First-principles data

According to r2SCAN+rVV10 with HSE06 band edges, the R3̄m KYS₂(101̄4)/P3̄m1 CaI₂(0001) interface has a valence band offset (KYS₂ relative to CaI₂) of 1.54 eV and a conduction band offset (KYS₂ relative to CaI₂) of 0.510 eV.
At the r2SCAN+rVV10 level, I4/mmm TiAl₃(001) on Fm3̄m ScAs(100) shows a W_sep of 2.63 J/m², a smallest cross-interface atomic separation of 2.80 Å and a work function of TiAl₃ minus that of ScAs of -0.0199 eV.
At the r2SCAN+rVV10 level, P3̄m1 La₂O₃(0001) on P3̄m1 La₂O₂Se(0001) shows a W_sep of 2.19 J/m², a smallest cross-interface atomic separation of 2.38 Å and an interfacial dipole of -0.311 eV.
According to r2SCAN+rVV10 with HSE06 band edges, Cmcm Sr2Ta2O7(010) on F-43m InP(100) has a valence band offset (Sr₂Ta₂O₇ relative to InP) of -2.85 eV and a conduction band offset (Sr₂Ta₂O₇ relative to InP) of 0.126 eV.
According to r2SCAN+rVV10 with HSE06 band edges, the Fm3̄m Cs₂PbCl₆(111)/P3̄m1 SnS₂(0001) interface has a valence band offset (Cs₂PbCl₆ relative to SnS₂) of -0.564 eV and a conduction band offset (Cs₂PbCl₆ relative to SnS₂) of -0.424 eV.
At the r2SCAN+rVV10 level, Rh(111) on β-YF3-structured YF₃(111) (remark: this method failed a lab check: a work of adhesion's change between two substrates) shows a W_sep of 0.710 J/m², a metal–substrate work of adhesion W_a (not exceeding 2σ_metal) of 0.711 J/m² and a Young's contact angle of 137 deg.
At the r2SCAN meta-GGA level, InZr₂Sc (I4/mmm, tetragonal) (species: O2, start: crystal) (remark: the crystal is unstable) shows an energy released on O₂ uptake of 13.73 eV per molecule.
At the r2SCAN+rVV10 level, Fm3̄m Au(111) on Pnma Ca₂Sn(001) shows a smallest cross-interface atomic separation of 2.74 Å and an interfacial dipole of 2.34 eV.
At the r2SCAN+rVV10 level, Pm3̄m BaNbO₃(100) on Fm3̄m CaSe(100) shows a smallest cross-interface atomic separation of 2.62 Å and an interfacial dipole of -0.690 eV.
At the r2SCAN+rVV10 level, I4̄2d CuGaS₂(110) on I4/mmm Rb₂CaH₄(001) shows a W_sep of 0.459 J/m², a smallest cross-interface atomic separation of 1.58 Å and an interfacial dipole of 1.55 eV.
According to r2SCAN+rVV10, F4̄3m InSb(110) on Pn3̄m Ag₂O(110) has a W_sep of 1.29 J/m², a smallest cross-interface atomic separation of 2.10 Å and an interfacial dipole of 0.498 eV.
According to r2SCAN+rVV10, Cs₂GeO₂Se (Pbcm, orthorhombic) has a theoretical density of 4.60 g/cm3, an E_hull (compound itself excluded from the hull) of 119 meV atom⁻¹ and a cohesive energy of 3.91 eV per atom.
According to r2SCAN+rVV10, P6₃/mmc VP(101̄0) on P6̄m2 MoP(101̄0) has a W_sep of 2.78 J/m², a smallest cross-interface atomic separation of 2.44 Å and a work function of VP minus that of MoP of -0.542 eV.
At the r2SCAN+rVV10 level, P6₃/mmc Er(101̄1) on Cmcm Ca₃VN₃(001) (remark: this method failed a lab check: work of separation) shows a W_sep of 1.92 J/m².
According to r2SCAN+rVV10 with HSE06 band edges, Fm-3m Na2O(111) on P63mc CdBr2(0001) [4H polytype] has a valence band offset (Na₂O relative to CdBr₂) of 2.89 eV and a conduction band offset (Na₂O relative to CdBr₂) of 2.60 eV.
At the r2SCAN+rVV10 with HSE06 band edges level, Pnma Na₂S₅(011) with a Fm3̄m ZrB₁₂(110) overlayer (remark: this method failed a lab check: a barrier's change between two metals on one substrate) shows a Schottky barrier Φ_n of 2.27 eV and a Schottky barrier Φ_p of 0.513 eV.